Relaxed structures from a DFT study of interstitial Mo in B4C (Cm)

They can include metastable forms and reference structures, such as a clean host or a free molecule. Learned potentials proposed many of the starting structures, and made any amorphous part.

A periodic cell (B96C24Mo, charge -1, net moment 1 μB), relaxed in r2SCAN with forces of up to 0.46 eV/Å left:
121
Lattice="-4.8622 0 8.8409 -8.7521 -5.594 -0.0004 8.7521 -5.594 0.0004" pbc="T T T"
B -4.382 -8.392 0.017
B 0.011 -5.608 0.016
B 5.307 -6.93 0.422
B 0.887 -9.744 0.529
B -3.512 -6.953 0.533
B 0.89 -7.034 0.535
B -3.508 -4.224 0.468
B 0.88 -4.156 0.536
B 5.249 -4.233 0.538
B 0.901 -1.415 0.538
B 3.828 -7.416 1.271
B 2.393 -6.466 1.334
B -6.358 -4.684 1.346
B -4.948 -3.669 1.345
B -1.981 -3.689 1.279
B -1.951 -1.878 1.251
B -0.569 -10.27 1.424
B -2.014 -9.304 1.365
B -4.948 -7.482 1.446
B -2.003 -7.495 1.356
B -6.354 -6.483 1.362
B -0.562 -6.512 1.445
B -0.566 -4.691 1.422
B 2.385 -4.682 1.357
B 3.804 -3.704 1.446
B -0.547 -0.894 1.405
B 5.404 -6.889 2.124
B -3.403 -4.244 2.163
B 0.951 -9.761 2.279
B -3.45 -6.965 2.289
B 0.963 -7.014 2.282
B 0.941 -4.169 2.277
B 5.279 -4.248 2.315
B 0.95 -1.414 2.272
B -2.516 -2.728 2.667
B -4.423 -2.572 2.66
B -2.564 -8.4 2.794
B -6.941 -5.601 2.817
B 1.827 -5.575 2.81
B -4.361 -8.395 2.919
B -8.736 -5.593 2.884
B 0.027 -5.6 2.9
C 1.104 -8.387 3.109
C -3.365 -5.581 3.09
C 5.349 -5.638 3.094
C 1.081 -2.789 3.103
B -0.234 -8.406 3.597
B -0.261 -2.806 3.57
B 3.997 -6.103 3.673
B -4.729 -5.309 3.742
C -1.591 -8.409 4.069
C -6.082 -5.695 4.13
C 2.703 -5.494 4.123
C -1.597 -2.767 4.057
C -5.023 -2.105 4.092
Mo -3.661 -3.682 4.344
C -5.074 -8.392 4.41
B -2.431 -5.658 4.416
C -9.459 -5.6 4.371
C -0.695 -5.604 4.392
B 6.268 -5.619 4.391
B -6.665 -2.771 4.371
B 1.934 -2.801 4.442
B -1.567 -9.779 4.917
B -1.545 -7.063 4.941
B 2.823 -4.196 4.935
B -1.54 -1.411 4.935
B -5.949 -6.995 4.956
B 2.676 -6.809 4.973
B -5.876 -4.355 4.993
B -1.527 -4.172 4.966
B -8.784 -4.704 5.719
B -3.005 -10.289 5.842
B -4.426 -9.299 5.766
B -4.428 -7.512 5.774
B -8.787 -6.504 5.762
B -0.036 -6.52 5.768
B -0.023 -4.716 5.77
B -7.329 -3.713 5.799
B -4.384 -1.954 5.759
B -7.377 -7.505 5.878
B 1.367 -7.513 5.855
B -2.974 -6.573 5.876
B 1.385 -3.713 5.869
B -2.993 -0.913 5.88
B -2.973 -4.806 6.046
B -4.465 -3.858 6.136
B -1.472 -9.781 6.654
B -5.865 -6.996 6.709
B -1.464 -7.049 6.682
B -1.427 -4.203 6.725
B 2.902 -4.227 6.693
B -5.828 -1.379 6.678
B -1.473 -1.43 6.687
B -5.958 -4.265 6.783
B -4.983 -8.403 7.223
B -9.354 -5.598 7.189
B -0.565 -5.611 7.203
B -6.784 -8.41 7.345
B -11.143 -5.589 7.319
B -6.79 -2.796 7.319
B -5.041 -2.816 7.305
B -2.362 -5.636 7.376
C -1.337 -8.417 7.467
C 3.07 -5.606 7.508
C -1.362 -2.809 7.525
C -5.748 -5.661 7.577
B 1.72 -5.579 7.943
B -2.679 -8.402 7.962
B -7.089 -5.603 8.006
B -2.71 -2.794 8.005
C -4.01 -8.387 8.501
C -8.435 -5.598 8.489
C 0.39 -5.559 8.46
C -4.04 -2.777 8.545
C -7.513 -8.395 8.83
B -0.47 -8.387 8.762
B -13.589 -5.585 8.833
C -11.86 -5.584 8.819
C -3.121 -5.59 8.832
C -7.506 -2.775 8.75

A periodic cell (B96C24Mo, charge +1, net moment 1 μB), relaxed in r2SCAN with forces of up to 0.82 eV/Å left:
121
Lattice="-4.8622 0 8.8409 -8.7521 -5.594 -0.0004 8.7521 -5.594 0.0004" pbc="T T T"
B -4.37 -8.384 0.009
B 0.01 -5.601 0.008
B 0.872 -9.748 0.516
B 0.88 -7.034 0.528
B -3.503 -6.948 0.531
B 5.279 -6.936 0.458
B -3.521 -4.23 0.48
B 0.882 -4.155 0.53
B 5.26 -4.223 0.524
B 0.888 -1.42 0.532
B -1.992 -9.288 1.344
B -1.988 -7.488 1.347
B 3.804 -7.418 1.297
B 2.379 -6.475 1.332
B -6.376 -4.692 1.327
B 2.389 -4.684 1.347
B -1.987 -3.69 1.29
B -1.985 -1.869 1.289
B -0.574 -10.277 1.415
B -4.943 -7.473 1.44
B -6.361 -6.486 1.351
B -0.563 -6.499 1.438
B -0.565 -4.683 1.423
B -4.963 -3.69 1.351
B 3.811 -3.697 1.433
B -0.564 -0.896 1.412
B 5.331 -6.923 2.193
B -3.42 -4.231 2.184
B 0.938 -9.764 2.261
B -3.422 -6.963 2.278
B 0.954 -7.016 2.272
B 0.946 -4.167 2.274
B 5.319 -4.208 2.272
B 0.943 -1.414 2.269
B -2.501 -2.751 2.682
B -4.566 -2.61 2.716
B -2.557 -8.388 2.791
B -6.943 -5.59 2.792
B 1.827 -5.585 2.791
B -4.354 -8.376 2.905
B -8.734 -5.594 2.884
B 0.035 -5.599 2.902
C 1.027 -8.389 3.081
C -3.313 -5.591 3.096
C 5.432 -5.597 3.08
C 1.089 -2.788 3.098
B -0.308 -8.418 3.549
B -0.257 -2.845 3.537
B 4.09 -5.568 3.578
B -4.662 -5.367 3.691
C -1.624 -8.416 4.091
C -6.043 -5.618 4.085
C 2.752 -5.545 4.09
C -1.589 -2.804 4.071
C -5.27 -2.544 4.127
B -6.801 -8.381 4.425
C -5.067 -8.377 4.395
B 1.886 -8.38 4.408
B -2.381 -5.664 4.434
C -9.449 -5.606 4.377
C -0.669 -5.619 4.405
Mo -3.611 -3.653 4.412
B -2.443 -0.018 4.403
B -1.562 -9.779 4.933
B -5.936 -6.948 4.942
B 2.752 -6.908 4.925
B 2.827 -4.206 4.945
B -1.532 -1.426 4.935
B -1.526 -7.081 4.958
B -5.891 -4.268 4.951
B -1.457 -4.211 4.993
B -8.793 -4.715 5.744
B -3.004 -10.294 5.842
B -4.416 -9.291 5.761
B -4.418 -7.497 5.763
B -8.789 -6.509 5.763
B -0.026 -6.519 5.781
B 0.01 -4.717 5.789
B -7.364 -3.718 5.837
B -4.425 -1.952 5.751
B -3.004 -0.924 5.846
B -7.369 -7.491 5.862
B 1.376 -7.485 5.851
B -2.956 -6.572 5.876
B 1.4 -3.704 5.863
B -2.912 -4.82 6.053
B -4.433 -3.875 6.157
B -1.448 -7.054 6.7
B -5.857 -6.978 6.696
B -10.232 -4.196 6.67
B -1.403 -4.203 6.746
B 2.912 -4.22 6.69
B -5.82 -1.379 6.667
B -1.484 -1.442 6.685
B -5.942 -4.235 6.788
B -4.974 -8.392 7.212
B -9.366 -5.61 7.197
B -0.551 -5.619 7.225
B -6.772 -8.399 7.332
B -11.159 -5.605 7.316
B -6.804 -2.788 7.327
B -5.05 -2.804 7.309
B -2.342 -5.647 7.397
C -1.347 -8.423 7.486
C 3.062 -5.606 7.491
C -1.354 -2.812 7.526
C -5.749 -5.637 7.562
B -2.689 -8.411 7.98
B -7.092 -5.629 8.013
B 1.725 -5.572 7.969
B -2.695 -2.782 8.024
C -4.023 -8.385 8.499
C -8.436 -5.596 8.492
C 0.395 -5.572 8.488
C -4.037 -2.782 8.532
C -7.499 -8.386 8.819
B -0.477 -8.386 8.781
B -13.602 -5.591 8.826
C -11.878 -5.592 8.809
C -3.118 -5.596 8.833
C -7.515 -2.776 8.778

A periodic cell (B96C24Mo, charge +3, net moment 1 μB), relaxed in r2SCAN with forces of up to 0.60 eV/Å left:
121
Lattice="-4.8622 0 8.8409 -8.7521 -5.594 -0.0004 8.7521 -5.594 0.0004" pbc="T T T"
B -4.277 -8.389 0
B 4.371 -8.391 0.004
B 0.79 -4.232 0.421
B 0.803 -1.367 0.425
B 0.852 -9.724 0.504
B 0.855 -7.06 0.502
B 5.243 -6.957 0.534
B -3.398 -6.931 0.512
B 5.357 -4.254 0.512
B -3.507 -4.229 0.533
B -1.943 -7.504 1.35
B -6.359 -6.303 1.298
B 2.388 -4.892 1.276
B -2.005 -3.698 1.348
Mo 2.18 -2.803 1.328
B -2.004 -1.897 1.346
B -0.563 -10.25 1.432
B -1.943 -9.279 1.351
B 3.814 -7.493 1.443
B -4.753 -7.365 1.449
B 2.367 -6.573 1.363
B -0.563 -6.533 1.436
B -0.612 -4.715 1.421
B -6.386 -4.617 1.357
B 4.003 -3.81 1.446
B -4.939 -3.691 1.444
B -0.606 -0.879 1.425
B -3.342 -9.845 2.294
B 0.923 -9.735 2.284
B 0.924 -7.046 2.283
B 5.322 -6.969 2.286
B -7.881 -6.943 2.316
B -3.343 -6.932 2.297
B -3.429 -4.215 2.286
B 0.863 -4.234 2.314
B -2.515 -8.39 2.806
B 1.804 -5.65 2.807
B -6.949 -5.532 2.811
B -2.554 -2.795 2.8
B -4.311 -8.386 2.935
B -8.763 -5.559 2.917
B -0.012 -5.626 2.915
B -4.352 -2.795 2.92
C 1.058 -8.39 3.117
C -3.286 -5.58 3.12
C 5.464 -5.604 3.12
C 1.083 -2.791 3.113
B -0.29 -2.802 3.545
B -0.276 -8.389 3.614
B -4.635 -5.562 3.598
B 4.115 -5.623 3.598
C -1.615 -8.389 4.108
C -5.987 -5.583 4.073
C 2.762 -5.597 4.071
C -1.604 -2.795 4.101
B -6.8 -8.389 4.449
C -5.069 -8.388 4.395
B 1.935 -8.389 4.424
C -9.463 -5.591 4.411
B -2.43 -5.583 4.439
C -0.712 -5.592 4.411
C -5.088 -2.793 4.398
B -2.43 -0.011 4.439
B 2.8 -6.953 4.944
B -5.939 -6.942 4.938
B -5.949 -4.229 4.943
B 2.816 -4.241 4.936
B -1.571 -9.753 4.961
B -1.569 -7.028 4.96
B -1.559 -4.154 4.96
B -1.557 -1.439 4.959
B -4.427 -9.295 5.757
B -4.427 -7.488 5.755
B -8.805 -6.496 5.776
B -0.06 -6.493 5.777
B -8.811 -4.697 5.774
B -0.053 -4.692 5.775
B -4.45 -3.695 5.76
B -4.449 -1.895 5.758
B -3.009 -10.278 5.858
B -7.387 -7.479 5.856
B 1.357 -7.478 5.854
B -3.01 -6.502 5.86
B -3.016 -4.67 5.872
B -7.394 -3.706 5.854
B 1.367 -3.706 5.857
B -3.014 -0.919 5.874
B -1.49 -9.757 6.7
B -5.865 -6.97 6.678
B -1.488 -7.024 6.699
B 2.866 -6.955 6.688
B -5.885 -4.227 6.687
B -1.499 -4.178 6.721
B 2.89 -4.217 6.677
B -1.499 -1.414 6.72
B -4.986 -8.391 7.193
B -9.377 -5.587 7.231
B -0.625 -5.598 7.231
B -5.052 -2.794 7.187
B -6.761 -8.391 7.311
B -11.174 -5.562 7.326
B -2.422 -5.63 7.325
B -6.814 -2.796 7.327
C -1.356 -8.391 7.527
C -5.746 -5.605 7.498
C 3.008 -5.58 7.502
C -1.301 -2.794 7.572
B -2.723 -2.823 7.687
B -2.707 -8.394 7.971
B -7.092 -5.565 7.956
B 1.661 -5.619 7.957
C -4.029 -2.805 8.417
C -4.048 -8.393 8.482
C -8.413 -5.578 8.506
C 0.339 -5.605 8.505
B -4.922 -11.139 8.833
C -7.441 -8.39 8.814
C -3.167 -5.678 8.78
B -4.926 -5.646 8.831
C -11.912 -5.515 8.786
C -7.517 -2.795 8.821

A periodic cell (B96C24Mo, charge +3, net moment 3 μB), relaxed in r2SCAN with forces of up to 0.34 eV/Å left:
121
Lattice="-4.8622 0 8.8409 -8.7521 -5.594 -0.0004 8.7521 -5.594 0.0004" pbc="T T T"
B -4.317 -8.392 0.032
B -4.376 -2.797 0.008
B 0.85 -9.708 0.515
B 0.853 -7.072 0.516
B 5.248 -6.957 0.537
B -3.391 -6.922 0.506
B 5.362 -4.266 0.506
B -3.502 -4.229 0.536
B 0.794 -4.24 0.463
B 0.801 -1.353 0.461
B -6.337 -6.251 1.319
B 2.419 -4.936 1.314
B -2 -3.698 1.349
Mo 2.311 -2.797 1.253
B -2 -1.897 1.346
B -0.573 -10.249 1.44
B -1.957 -9.279 1.355
B -1.956 -7.504 1.353
B -4.79 -7.164 1.429
B 2.359 -6.614 1.377
B -0.573 -6.531 1.441
B -0.607 -4.72 1.429
B -6.393 -4.574 1.373
B 3.961 -4.023 1.425
B -0.606 -0.872 1.429
B 3.822 -7.5 1.452
B -4.93 -3.684 1.454
B 0.908 -9.721 2.289
B 0.909 -7.056 2.288
B 5.33 -6.968 2.291
B -7.859 -6.93 2.282
B -3.353 -6.922 2.285
B 0.89 -4.253 2.282
B 5.399 -4.264 2.285
B -3.421 -4.217 2.29
B -2.56 -8.391 2.794
B 1.791 -5.662 2.819
B -6.963 -5.52 2.82
B -2.541 -2.795 2.804
B -4.395 -8.392 2.87
B -8.759 -5.552 2.927
B -0.007 -5.633 2.927
B -4.341 -2.796 2.927
C 1.124 -2.795 3.049
C 1.032 -8.389 3.138
C -3.276 -5.578 3.129
C 5.475 -5.607 3.13
B -0.264 -2.797 3.481
B -0.308 -8.388 3.625
B -4.632 -5.571 3.584
B 4.118 -5.616 3.585
C -1.654 -8.389 4.103
C -5.985 -5.581 4.069
C 2.765 -5.604 4.069
C -1.564 -2.795 4.089
B -6.809 -8.391 4.429
C -5.083 -8.39 4.379
B 1.934 -8.39 4.431
C -9.463 -5.588 4.417
B -2.425 -5.579 4.445
C -0.712 -5.595 4.418
C -5.084 -2.795 4.402
B -2.426 -0.015 4.446
B 2.808 -6.955 4.947
B -5.943 -6.945 4.928
B -5.942 -4.23 4.945
B 2.812 -4.241 4.928
B -1.579 -9.75 4.965
B -1.578 -7.031 4.964
B -1.547 -4.15 4.96
B -1.544 -1.442 4.959
B -4.432 -7.489 5.746
B -4.431 -9.295 5.75
B -7.393 -7.478 5.843
B -8.803 -6.49 5.778
B -0.061 -6.501 5.779
B -8.813 -4.69 5.776
B -0.052 -4.698 5.777
B -4.444 -3.695 5.766
B 1.36 -3.708 5.846
B -4.444 -1.898 5.765
B -3.013 -10.281 5.862
B 1.362 -7.479 5.861
B -3.014 -6.498 5.865
B -3.01 -4.666 5.874
B -7.39 -3.707 5.861
B -3.008 -0.925 5.877
B -1.494 -9.754 6.705
B -5.871 -6.971 6.67
B -1.493 -7.026 6.704
B 2.875 -6.958 6.695
B -5.877 -4.23 6.692
B -1.495 -4.179 6.726
B 2.883 -4.216 6.67
B -1.493 -1.413 6.726
B -4.998 -8.39 7.187
B -9.374 -5.582 7.231
B -0.623 -5.603 7.232
B -5.043 -2.797 7.201
B -6.782 -8.39 7.303
B -11.171 -5.563 7.333
B -2.42 -5.626 7.333
B -6.809 -2.798 7.333
C -1.362 -8.391 7.537
C -5.735 -5.611 7.499
C 3.017 -5.577 7.501
C -1.312 -2.794 7.578
B -2.742 -2.807 7.678
B -2.716 -8.391 7.975
B -7.081 -5.563 7.954
B 1.67 -5.622 7.952
C -4.028 -2.799 8.449
C -4.063 -8.39 8.478
C -8.402 -5.567 8.497
C 0.349 -5.618 8.495
B -4.903 -11.128 8.824
C -7.476 -8.389 8.808
B -4.901 -5.654 8.823
C -3.168 -5.672 8.794
C -11.919 -5.513 8.794
C -7.514 -2.796 8.825

A periodic cell (B96C24Mo, charge +5, net moment 1 μB), relaxed in r2SCAN with forces of up to 0.60 eV/Å left:
121
Lattice="-4.8622 0 8.8409 -8.7521 -5.594 -0.0004 8.7521 -5.594 0.0004" pbc="T T T"
B 0.873 -9.74 0.503
B -3.504 -6.965 0.497
B 0.879 -7.048 0.5
B 5.171 -6.914 0.484
B -3.578 -4.273 0.485
B 0.933 -4.189 0.48
B 5.251 -4.226 0.498
B 0.934 -1.414 0.482
B -1.997 -9.292 1.319
B -1.996 -7.499 1.314
B -6.315 -6.461 1.301
B 2.37 -6.519 1.32
B -6.383 -4.676 1.318
B 2.438 -4.732 1.303
B -2.143 -3.727 1.266
B -2.144 -1.869 1.271
B -0.569 -10.251 1.421
B -4.933 -7.484 1.413
B 3.77 -7.487 1.421
B -0.571 -6.534 1.416
B -0.531 -4.782 1.395
B -4.983 -3.702 1.419
B 3.818 -3.706 1.416
B -0.543 -0.817 1.407
B -3.423 -6.973 2.244
B 5.33 -4.216 2.246
B 0.951 -9.74 2.261
B -7.656 -6.969 2.279
B 0.95 -7.045 2.26
B 5.249 -6.934 2.266
B -3.498 -4.253 2.265
B 1.086 -4.233 2.277
Mo -0.54 -2.791 2.319
B -2.54 -8.39 2.766
B -6.898 -5.55 2.797
B 1.855 -5.643 2.795
B -2.658 -2.794 2.829
B -4.321 -8.391 2.884
B -8.723 -5.558 2.924
B 0.033 -5.631 2.921
B -4.413 -2.802 2.913
C 1.073 -8.393 3.091
C -3.302 -5.605 3.071
C 5.449 -5.586 3.076
C 1.237 -2.799 3.156
B -0.269 -8.39 3.583
B -4.637 -5.602 3.567
B 4.113 -5.584 3.569
C -1.613 -8.389 4.063
C -5.971 -5.578 4.082
C 2.778 -5.608 4.082
C -1.552 -2.794 4.135
B -6.636 -8.392 4.409
C -4.985 -8.386 4.398
B 1.94 -8.391 4.412
C -9.469 -5.571 4.376
B -2.453 -5.609 4.395
C -0.718 -5.612 4.373
B 6.298 -5.579 4.398
C -5.086 -2.797 4.403
B 0.169 -2.798 4.557
B -1.57 -9.741 4.924
B -1.566 -7.038 4.922
B 2.816 -6.962 4.944
B -5.89 -6.918 4.936
B 2.858 -4.272 4.936
B -5.933 -4.226 4.943
B -1.607 -4.182 4.935
B -1.603 -1.408 4.935
B -8.852 -6.498 5.692
B -0.045 -6.502 5.737
B -8.798 -4.687 5.735
B -0.103 -4.691 5.686
B -3.004 -10.28 5.841
B -4.415 -9.301 5.758
B -7.374 -7.496 5.791
B -4.412 -7.484 5.761
B 1.369 -7.478 5.833
B -3.002 -6.501 5.844
B -3.029 -4.69 5.846
B -7.384 -3.706 5.838
B -4.435 -3.699 5.769
B 1.379 -3.686 5.792
B -4.434 -1.898 5.767
B -3.028 -0.902 5.848
B -1.48 -9.766 6.67
B -5.858 -6.954 6.69
B -1.474 -7.014 6.668
B 2.879 -6.97 6.689
B -5.873 -4.216 6.687
B -1.512 -4.17 6.684
B 2.893 -4.235 6.689
B -1.513 -1.422 6.683
B -5.014 -8.393 7.206
B -9.362 -5.607 7.186
B -0.606 -5.577 7.182
B -5 -2.796 7.214
B -6.806 -8.391 7.311
B -11.155 -5.589 7.301
B -2.4 -5.599 7.299
B -6.802 -2.796 7.302
C -1.378 -8.388 7.486
C -5.741 -5.59 7.508
C 3.015 -5.597 7.51
C -1.361 -2.796 7.489
B -2.729 -8.392 7.947
B -7.09 -5.597 7.967
B 1.664 -5.593 7.968
B -2.706 -2.797 7.966
C -4.062 -8.395 8.481
C -8.43 -5.612 8.471
C 0.324 -5.577 8.473
C -4.044 -2.799 8.51
B -4.842 -11.171 8.801
C -7.518 -8.392 8.786
B -0.536 -8.392 8.806
C -11.862 -5.578 8.788
B -4.841 -5.619 8.798
C -3.107 -5.612 8.786
C -7.592 -2.794 8.755
B -0.496 -2.799 8.816

A periodic cell (B96C24Mo, charge +4, net moment 2 μB), relaxed in r2SCAN with forces of up to 0.43 eV/Å left:
121
Lattice="-4.8622 0 8.8409 -8.7521 -5.594 -0.0004 8.7521 -5.594 0.0004" pbc="T T T"
B 4.367 -8.379 0.007
B 4.366 -2.823 0.011
B 0.859 -9.747 0.5
B -3.534 -6.967 0.537
B 0.843 -7.032 0.506
B 5.246 -6.95 0.523
B -3.529 -4.232 0.533
B 0.839 -4.16 0.507
B 5.25 -4.249 0.523
B 0.861 -1.45 0.499
B -2.005 -9.304 1.347
B -2.017 -7.504 1.348
B -6.381 -6.507 1.326
B 2.341 -6.499 1.323
B -6.38 -4.696 1.321
B 2.337 -4.703 1.32
B -2.017 -3.695 1.346
B -2.008 -1.894 1.344
B -0.59 -10.285 1.413
B -4.969 -7.496 1.435
B 3.781 -7.462 1.438
B -0.605 -6.509 1.422
B -0.605 -4.685 1.422
B -4.968 -3.704 1.43
B -0.59 -0.913 1.415
B 3.784 -3.744 1.451
B 0.931 -9.773 2.239
B 0.931 -1.424 2.238
B -3.446 -6.966 2.273
B 0.905 -7.033 2.251
B 5.291 -6.976 2.293
B -3.446 -4.227 2.27
B 0.905 -4.163 2.254
B 5.297 -4.223 2.298
B 1.73 -5.599 2.749
B -2.582 -8.392 2.807
B -6.942 -5.598 2.758
B -2.582 -2.801 2.802
B -4.375 -8.362 2.903
B -8.717 -5.599 2.873
B -0.027 -5.599 2.893
B -4.375 -2.829 2.89
C 1.049 -8.409 3.06
C -3.315 -5.597 3.093
B 4.053 -5.533 3.15
C 1.049 -2.788 3.064
C 5.487 -5.605 3.169
B -0.297 -8.369 3.524
B -4.667 -5.595 3.534
B -0.299 -2.825 3.519
C 2.763 -5.576 3.97
C -1.616 -8.382 4.079
C -6.008 -5.596 4.053
C -1.618 -2.809 4.075
C -5.119 -2.871 4.346
B -6.882 -8.33 4.391
C -5.119 -8.316 4.36
B -11.081 -5.6 4.413
C -9.389 -5.596 4.38
B -2.449 -5.597 4.41
C -0.725 -5.596 4.386
B -6.873 -2.861 4.382
B 2.689 -7.036 4.828
B 2.696 -4.146 4.843
B -1.459 -9.732 4.925
B -1.575 -7.03 4.942
B -5.964 -6.92 4.919
B -5.96 -4.268 4.913
B -1.577 -4.162 4.941
B -1.457 -1.464 4.925
Mo 4.119 -5.589 5.615
B -4.421 -9.092 5.721
B -4.415 -2.102 5.706
B -7.386 -7.457 5.849
B 1.309 -7.521 5.828
B -4.454 -7.404 5.769
B -8.761 -6.483 5.764
B -0.077 -6.496 5.752
B -8.759 -4.711 5.762
B -0.077 -4.697 5.751
B -4.452 -3.787 5.767
B -7.383 -3.733 5.845
B 1.308 -3.667 5.838
B -2.808 -10.182 5.865
B -3.002 -6.49 5.853
B -3.001 -4.7 5.851
B -2.805 -1.009 5.864
B -10.158 -7.054 6.712
B -1.495 -7.017 6.695
B 2.802 -7.039 6.687
B -5.897 -6.936 6.693
B -5.893 -4.251 6.686
B -1.496 -4.176 6.696
B -10.159 -4.141 6.713
B 2.807 -4.147 6.694
B -5.016 -8.334 7.222
B -9.321 -5.597 7.222
B -0.615 -5.597 7.208
B -5.013 -2.853 7.214
B -6.829 -8.356 7.334
B -2.417 -5.598 7.329
B -6.828 -2.834 7.328
B -11.119 -5.598 7.356
C -1.352 -8.38 7.53
C -5.768 -5.592 7.521
C 3.052 -5.595 7.466
C -1.352 -2.814 7.533
B 1.662 -5.602 7.905
B -2.698 -8.364 8.013
B -7.094 -5.594 8.043
B -2.701 -2.833 8.01
C -4.054 -8.389 8.479
C -8.433 -5.599 8.531
C 0.358 -5.597 8.495
C -4.057 -2.805 8.476
C -7.53 -8.4 8.828
C -11.881 -5.6 8.806
B -4.888 -5.596 8.83
C -3.158 -5.596 8.802
C -7.53 -2.795 8.822
B -4.862 -0.004 8.837

A periodic cell (B96C24Mo, charge +3, net moment 1 μB), relaxed in r2SCAN with forces of up to 0.64 eV/Å left:
121
Lattice="-4.8622 0 8.8409 -8.7521 -5.594 -0.0004 8.7521 -5.594 0.0004" pbc="T T T"
B -4.364 -8.397 0.007
B -0.04 -0.029 0.019
B 0.84 -9.781 0.541
B 0.908 -7.058 0.47
B -3.492 -6.963 0.533
B 5.258 -6.982 0.536
B -3.508 -4.253 0.514
B 0.86 -4.179 0.502
B 5.248 -4.248 0.542
B 0.873 -1.456 0.534
B -1.985 -7.523 1.345
B -0.555 -6.559 1.337
B -6.355 -6.506 1.349
B 2.415 -6.51 1.293
B 2.398 -4.715 1.33
B -2.006 -3.743 1.343
B -2.012 -1.952 1.344
B -2.002 -9.319 1.366
B -4.936 -7.49 1.437
B 3.809 -7.499 1.413
B -6.385 -4.717 1.353
B -0.578 -4.741 1.385
B -4.962 -3.721 1.417
B 3.805 -3.708 1.435
B -0.594 -10.308 1.473
B -0.577 -0.954 1.502
B 1.006 -7.076 2.201
B 0.954 -4.211 2.238
B 0.945 -9.779 2.283
B -3.419 -6.978 2.281
B 5.304 -6.966 2.27
B -3.459 -4.236 2.26
B 5.31 -4.232 2.284
B 0.975 -1.446 2.299
B -2.56 -8.412 2.802
B 0.025 -5.766 2.768
B -6.927 -5.601 2.815
B 1.856 -5.64 2.753
B -2.625 -2.796 2.754
B -4.354 -8.396 2.903
B -4.398 -2.803 2.888
B -8.73 -5.577 2.968
B -0.477 -2.282 3.046
C 1.062 -8.401 3.085
C -3.3 -5.593 3.091
C 5.448 -5.607 3.107
C 1.003 -2.861 3.104
B -0.287 -8.427 3.563
B -4.641 -5.601 3.57
B 4.103 -5.599 3.578
C -1.664 -2.59 4.006
C -1.621 -8.466 4.097
C -5.979 -5.594 4.088
C 2.759 -5.592 4.081
C -0.733 -6.003 4.165
B -2.358 -5.526 4.348
B -2.461 -11.162 4.442
C -5.078 -8.397 4.385
B 1.927 -8.388 4.415
C -9.447 -5.564 4.444
C -5.096 -2.789 4.384
B 1.927 -2.788 4.426
Mo -0.19 -4.186 4.459
B -1.56 -7.113 4.891
B 2.814 -6.952 4.943
B -5.939 -6.945 4.948
B -5.952 -4.23 4.939
B -1.569 -9.77 4.971
B 2.872 -4.231 4.951
B -2.074 -3.782 4.972
B -1.567 -1.341 4.975
B -4.41 -7.48 5.746
B 0.01 -6.436 5.72
B -4.382 -9.267 5.754
B -8.803 -6.486 5.802
B -2.984 -6.491 5.838
B -8.8 -4.689 5.794
B -4.468 -3.663 5.754
B -4.433 -1.876 5.771
B -2.997 -10.266 5.869
B -7.361 -7.452 5.886
B 1.38 -7.478 5.851
B -3.064 -4.703 5.862
B -7.388 -3.695 5.859
B -3.017 -0.884 5.878
B 1.511 -3.653 5.974
B 0.25 -4.702 6.286
B -1.4 -4.093 6.641
B -5.755 -9.812 6.704
B -1.487 -9.758 6.714
B -10.251 -6.995 6.722
B -1.49 -7.003 6.68
B 2.886 -6.956 6.698
B -5.828 -6.942 6.693
B -5.871 -4.208 6.689
B -4.937 -8.377 7.212
B -9.368 -5.587 7.242
B -4.988 -2.785 7.215
B -2.412 -5.598 7.3
B -0.642 -5.626 7.316
B -6.78 -2.793 7.327
B -6.719 -8.342 7.373
B -11.174 -5.588 7.352
C -1.331 -8.366 7.505
C -5.728 -5.576 7.494
C 3.003 -5.583 7.532
C -1.358 -2.776 7.535
B 1.609 -5.541 7.901
B -2.669 -8.431 7.991
B -7.07 -5.595 7.985
B -2.697 -2.782 8.03
C -4.008 -8.437 8.5
C -8.403 -5.609 8.511
C -4.046 -2.806 8.514
C 0.326 -5.633 8.575
C -7.489 -8.404 8.831
C -11.911 -5.623 8.837
B -4.852 -5.613 8.792
C -3.122 -5.599 8.781
B -9.224 -2.809 8.828
C -7.491 -2.811 8.814
